Computed values

[LDA] orthorhombic Ti8CN3(100) (space group Cmmm), film thickness 7.0 Å: D(E) averaged from about 0.2 eV below to about 0.2 eV above EF = 0.994 states/eV per atom